Computed values

(110) face of bare molybdenum, ordered monolayer of the carboxylic acid C12H24O2 (R-COOH → RCOO* + ½ H2, R = undecyl), Γ = 3.58 molecules nm⁻², 1/cell; BEEF-vdW on rev-vdW-DF2 geometries (remark: not checked against measurements); work function of the bare surface 4.79 eV
c-CH$_2$CH$_2$CH$_2$CH$_2$CH$_2$ on HfN(100) with mixed Hf/N termination; rev-vdW-DF2 (remark: this method missed its lab check on binding energies; the program warned about an electronic state); adsorption Gibbs free energy ΔG$_{ads}$(T, p) at T = 200 °C and p = 10 Pa, harmonic approximation 0.67 eV; adsorption Gibbs free energy ΔG$_{ads}$(T, p) at T = 300 °C and p = 10 Pa, harmonic approximation 0.90 eV; adsorption Gibbs free energy ΔG$_{ads}$(T, p) at T = 400 °C and p = 10 Pa, harmonic approximation 1.13 eV
gaseous TaCl4(NEt2), name: tetrachloro(diethylamido)tantalum; ωB97M-V//ωB97X-D3(BJ) (remark: not checked against measurements); vertical ionization energy 9.60 eV; vertical first electron affinity 1.81 eV; adiabatic electron affinity (AEA) 2.12 eV; anion vertical electron detachment energy (VEDE) 2.52 eV
rearranged form of bare β-Ga2O3(010), after replacing 0.7 O per nm² by 2 F each, reaction O(surface) + 2 HF(g) → 2 F(surface) + H2O(g), 1.37 nm² cell; (RPA+rSE)@PBEsol//r2SCAN+rVV10 (remark: not checked against measurements; a rebuilt layer, which a real surface needn't reach); coverage-averaged reaction energy, 0 → this coverage -2.31 eV
AlMeCl2 adsorbed on bare Ru(0001), molecular adsorbate, areal density 0.99 nm⁻²; r2SCAN+rVV10 (remark: at best metastable, as a reacted form is lower in r2SCAN+rVV10); adsorbate net charge from Bader analysis 0.13 e; work function shift upon adsorption -0.08 eV
TaN (space group P-6m2), dissolved W, rich limits set by the pure elements or spontaneous vacancies, ignoring other compounds; r2SCAN meta-GGA (remark: this method missed its lab check); equilibrium E$_a$ for Ta-vacancy-assisted diffusion from the ground-state site, Ta-rich 7.24 eV; activation energy for Ta-vacancy-mediated diffusion at equilibrium under N-rich conditions, referenced to the most stable site 4.58 eV
La interstitial in a-SiBCN with 8% H, defect charge +1, E$_F$ at mid-gap, mean over cells (lowest-energy site in each); r2SCAN+rVV10 on r2SCAN geometries (remark: not checked against measurements; the glass is a bond-switching model; the guest binds to a flaw of the glass in some cells; the glass settled further in some cells); solution energy with bulk lanthanum as the reference state -3.61 eV; solution energy referenced to the isolated La atom -7.83 eV
hydroxylated w-ZnO(10-10) with terminal OH, bridging OH and H$_2$O coverages of 3.0, 3.0 and 3.0 nm⁻² respectively, band of the antisymmetric O-H stretch of hydrogen-bonded OH2 bonded to Zn (4 modes per cell), cell area 1.3 nm²; rev-vdW-DF2; average length of the bonds undergoing the stretching vibration 1.019 Å
wz-AlN with a cation-site Lu concentration of 8.33%, (0001) film, -1% epitaxial strain, one Al$_{44}$Lu$_4$N$_{48}$ SQS supercell; r2SCAN+rVV10 (remark: this method missed its lab check); optical dielectric constant normal to the c-axis 4.40; high-frequency relative permittivity ε$_∞$ along c 4.60
[CeF3(OH)]- (solvent: water), tetrahedral, doublet; ωB97M-V/SMD//B3LYP-D4 with no outer waters; E(HOMO) -7.641 eV; LUMO eigenvalue (state may have diffuse character) 0.525 eV; implicit-solvent free energy of solvation -303.1 kJ mol⁻¹; dipole moment (origin at the center of mass) 1.28 D
adsorbed BH$_3$ on a bare monoclinic ZrO$_2$ (-111) surface, molecular adsorbate, areal density 0.75 nm⁻²; RPBE-D3//r2SCAN+rVV10 (remark: not checked against measurements); E$_{ads}$ (vs. ½ B$_2$H$_6$) -1.06 eV
amorphous HfO2 with 6.7 OH per nm², reaction OH* + Hhfac → hfac* + H2O (Hhfac = hexafluoroacetylacetone (enol)), 1.19 nm² cell, gas at 10 Pa; transition-state theory on ωB97M-V//r2SCAN+rVV10 (remark: r2SCAN+rVV10 missed its lab check on sticking probabilities; one patch of a glass that a learned potential made; with estimated vibrations); lg of the reactive collision probability at the surface at 250 °C 0.0